Q: What does r2SCAN+rVV10 give for cesium magnesium tin telluride (Cs2MgSnTe4) (I-42m)?
A: The theoretical bandgap energy is 1.41 eV.

Q: What does DD-r2SCANH with spin-orbit coupling give for cesium hafnium oxide (Cs2HfO3) (Cmcm)?
A: The theoretical bandgap energy is 6.99 eV.

Task: estimate the r2SCAN+rVV10 result for the (110) surface of CuBS2 (I-42d).
Answer: electron affinity χ from a semilocal functional 3.43 eV and ionisation potential from a semi-local functional 5.33 eV

Task: estimate the r2SCAN+rVV10 result for Cs2Y2Sb2Se9 (C2/m).
Answer: crystal density 5.18 g cm⁻³, energy above the convex hull of competing phases 7 meV/atom and cohesion energy 3.88 eV atom⁻¹

Q: What does r2SCAN give for intermetallic MnZn13 (C2/m)?
A: The average volume per atom is 14.7 Å³ per atom.

Q: What does r2SCANh give for CuNbO3F (P-1)?
A: The magnetization M is 0.00 μB per atom.

Q: What does r2SCAN give for BaPd2P4 (I4/mmm)?
A: The ΔEf is -0.76 eV atom⁻¹.

Task: estimate the r2SCAN+rVV10, against HSE06's band edges result for Cu substituting for Cd in ordered CdSe0.2S0.8 (R3m).
Answer: donor level below the CBM 1.52 eV, energy of the defect's acceptor level (E_VBM = 0) 0.94 eV and depth of the defect's deepest level from the nearer band edge 0.77 eV

Q: What does r2SCAN+rVV10 give for the (11-2) surface of monoclinic GaAlO3 (C2/m)?
A: The specific surface energy is 1.42 J/m2.

Task: estimate the r2SCAN result for the (201) surface of Th2Co2Tl (P4/mbm) (remark: on (201), N next to Co and Th, H to Co).
Answer: ΔE‡_diss(NH3*, r²SCAN) 0.67 eV and transition-state (TS) energy for NH3 splitting at the r2SCAN level -0.149 eV

Task: estimate the r2SCAN result for Y5Ge2Sb2 (Cmce).
Answer: crystal density 5.78 g cm⁻³, energy above the convex hull of competing phases 8 meV/atom, cohesion energy 4.87 eV atom⁻¹ and density of states at the Fermi level 0.77 per eV per atom

Q: What does HSE06 give for silver scandium chloride (Ag3ScCl6) (R-3)?
A: The theoretical direct band gap is 4.33 eV and the theoretical SOC-corrected band gap is 4.23 eV.